{"formula": "rhombohedral N2Y3", "sg": "R-3m", "case": "neutral nitrogen self-interstitial, 35-atom cell", "xc": "r2SCAN", "largest shift of a host atom [Å]": 0.129}
{"formula": "Sn3P4", "sg": "R-3m", "case": "neutral P vacancy (site 2 of 2), 28-atom cell", "xc": "r2SCAN", "largest shift of a host atom [Å]": 1.772}
{"formula": "hexagonal lithium chloride (LiCl)", "sg": "P63/mmc", "case": "neutral hydrogen at an interstitial site, 48-atom cell", "xc": "PBEsol", "largest shift of a host atom [Å]": 0.226}
{"formula": "rhombohedral BiPd2Sr", "sg": "R-3m", "case": "neutral palladium self-interstitial, 32-atom cell", "xc": "r2SCAN", "largest shift of a host atom [Å]": 1.203}
{"formula": "rhombohedral F6MgV", "sg": "R-3", "case": "neutral fluorine self-interstitial, 32-atom cell", "xc": "r2SCAN", "largest shift of a host atom [Å]": 1.084}
{"formula": "hexagonal Al3CoTa2", "sg": "P63/mmc", "case": "neutral oxygen at an interstitial site, 36-atom cell", "xc": "r2SCAN", "largest shift of a host atom [Å]": 0.317}
{"formula": "trigonal Ba3NaO9Ru2", "sg": "P-3m1", "case": "neutral carbon at an interstitial site, 30-atom cell", "xc": "r2SCAN", "largest shift of a host atom [Å]": 0.669}
{"formula": "2H-WS2", "sg": "P63/mmc", "case": "neutral Ar interstitial, 24-atom cell", "xc": "r²SCAN+D3(BJ)", "largest shift of a host atom [Å]": 0.366}
{"formula": "orthorhombic Cd3Hg4MgTe8", "sg": "Pmm2", "case": "neutral fluorine at an interstitial site, 32-atom cell", "xc": "r2SCAN", "largest shift of a host atom [Å]": 0.465}
{"formula": "Au3In4Sn2", "sg": "P-3m1", "case": "neutral Sn interstitial, 36-atom cell", "xc": "r2SCAN", "largest shift of a host atom [Å]": 0.176}
{"formula": "trigonal BiIn2NiPd", "sg": "P3m1", "case": "neutral nickel self-interstitial, 30-atom cell", "xc": "r2SCAN", "largest shift of a host atom [Å]": 0.242}
{"formula": "hexagonal AuBaGe", "sg": "P63/mmc", "case": "neutral germanium self-interstitial, 24-atom cell", "xc": "r2SCAN", "largest shift of a host atom [Å]": 2.049}
{"formula": "Na2CdSnCl6", "sg": "R3", "case": "neutral Cl interstitial, 40-atom cell", "xc": "r2SCAN", "largest shift of a host atom [Å]": 0.475}
{"formula": "La4MnOS6", "sg": "P63mc", "case": "neutral S vacancy (5-fold site), 24-atom cell", "xc": "r2SCAN", "remark": "not the ground state; doubtful: the run may have ended in a false, metastable or unconverged electronic or spin state", "largest shift of a host atom [Å]": 0.306}
{"formula": "monoclinic mercuric oxide (HgO)", "sg": "C2/c", "case": "neutral hydrogen at an interstitial site, 36-atom cell", "xc": "r²SCAN+D3(BJ)", "largest shift of a host atom [Å]": 0.309}
{"formula": "cubic CuTi3", "sg": "Pm-3n", "case": "neutral boron at an interstitial site, 32-atom cell", "xc": "r2SCAN", "largest shift of a host atom [Å]": 0.697}